Task: estimate the HSE06 result for the (0001) face of Ca1 Cu3 Mg3 in P6₃/m, No. 176 (film 10.6 angstroms in thickness).
Answer: density of states within about 0.2 eV of the Fermi energy 0.376 states/eV per atom

Q: What does PBEsol give for the Sn_{Al} defect in Al1 Pd2 Pt1 in Fmmm, No. 69 (site fraction 1/8)?
A: The energy of substitution is 0.91 eV.

Q: What does HSE06 give for the (010) face of Cd1 O3 Sn1 Zn1 in P2₁/m, No. 11 (film 8.8 angstroms in thickness)?
A: The theoretical bandgap energy is 1.80 eV.

Q: What does r²SCAN+D3(BJ) give for the (101) surface of CaCu4Zn4 in I4/m (11.4 Å film)?
A: The density of states within about 0.2 eV of the Fermi energy is 0.404 states/eV per atom.

Task: estimate the HSE06 result for the (100) face of Br4 K2 Sn1 in C2/m, No. 12 (film 12.4 angstroms in thickness).
Answer: VBM depth below vacuum 6.81 eV

Q: What does r²SCAN+D3(BJ) give for ordered Al₀.₂₅Ga₀.₇₅SF in P3m1, No. 156?
A: The average volume per atom is 19.1 Å³ per atom.

Q: What does HSE06 give for the (100) face of Na2 O4 Rb1 Sb1 in I-42m, No. 121 (film 8.9 angstroms in thickness)?
A: The theoretical lowest direct bandgap is 4.151 eV.

Task: estimate the r²SCAN+SOC result for the (100) face of Al1 Ba1 Si2 Zn1 in I-4m2, No. 119 (film 8.9 angstroms in thickness).
Answer: density of states within about 0.2 eV of the Fermi energy 0.253 states/eV per atom

Q: What does AM05 give for a neutral Si interstitial in Ca2Al3Si4 in P21 (36-atom cell, from the pure elements) (remark: doubtful: it includes the strain energy of another functional's geometry)?
A: The defect formation enthalpy ΔH_f is 1.73 eV.

Task: estimate the PBEsol result for a nanosheet of Mn3 Te8 V1.
Answer: WF 4.63 eV

Q: What does mBEEF give for the neutral Bi_{Ca} defect (site 1 of 2) in Bi1 Ca2 O6 Sn1 in R3, No. 146 (30-atom simulation cell)?
A: The density of states within about 0.4 eV of the Fermi energy is 0.099 states/eV per atom.

Task: estimate the EAM (force field) result for the (100) face of Co1 Ni1 Zr2 in P2₁/m, No. 11 (film 9.8 angstroms in thickness).
Answer: surface energy γ 2.02 J/m^2

Q: What does r2SCAN give for Ag2 Al4 Cu1 in Imm2, No. 44?
A: The average volume per atom is 15.5 Å³ per atom.

Task: estimate the r2SCAN result for the (10-10) face of ordered InP₀.₂₅As₀.₇₅ in R-3m, No. 166 (film 3.4 angstroms in thickness) (remark: doubtful: it includes the strain energy of another functional's geometry).
Answer: surface energy γ 0.56 J/m^2

Q: What does OFR2 give for CuAgTlAlS4 in I-4?
A: The average volume per atom is 21.4 Å³ per atom.

Task: estimate the HSE06 result for the Pt_{Al} defect in alpha-aluminum(III) oxide in R-3c, No. 167 (site fraction 1/16).
Answer: theoretical maximum gap around the Fermi energy 2.535 eV, theoretical ε(lowest unoccupied) − ε(highest occupied) 1.661 eV, net spin magnetic moment per cell 1 μB and maximum atom-resolved spin moment 0.599 μB
When undoped Al2O3 (α, R-3c) is measured, the band gap is 8.7 eV (single crystal).

Q: What does PBEsol give for the (010) surface of In3AsS3 in Cm (10.1 Å film)?
A: The electron affinity χ is 4.54 eV.

Q: What does SevenNet-0+D3(BJ) (machine-learned potential) give for the neutral V_{In} defect (site 6 of 6) in As2 In3 P1 in P3m1, No. 156 (48-atom supercell, elemental reference states)?
A: The defect formation enthalpy ΔH_f is 1.62 eV.

Task: estimate the r2SCAN result for LiNbO3-type TiNiO₃ (remark: not the ground state).
Answer: maximum atom-resolved spin moment 1.636 μB
As measured, TiNiO3 (R-3) has an ordered moment of 2.3 μB (for Ni, neutron diffraction).

Q: What does PBEsol give for As2 Ba1 Li4 in R-3m, No. 166?
A: The average volume per atom is 20.1 Å³ per atom.

Task: estimate the r²SCANh result for the La_{Gd} defect in Gd1 P5 in P2₁/m, No. 11 (site fraction 1/6).
Answer: theoretical maximum gap around the Fermi energy 0.645 eV, theoretical ε(lowest unoccupied) − ε(highest occupied) 0.645 eV, net spin magnetic moment per cell 35 μB and maximum atom-resolved spin moment 7.089 μB

Task: estimate the HSE06 result for a neutral In vacancy (site 2 of 4) in In4GaP2Sb3 in P1 (30-atom cell, from the pure elements) (remark: doubtful: it includes the strain energy of another functional's geometry).
Answer: defect formation enthalpy ΔH_f 4.08 eV

Q: What does PBEsol give for the (001) face of Li1 N2 U1 in I4₁/amd, No. 141 (film 5.5 angstroms in thickness)?
A: The total magnetic moment per atom is 0.25 μ_B/atom.

Task: estimate the WC result for the As_{Bi} defect in Bi2 K4 Zn1 in C222₁, No. 20 (site fraction 1/8).
Answer: theoretical maximum gap around the Fermi energy 0.423 eV and theoretical ε(lowest unoccupied) − ε(highest occupied) 0.423 eV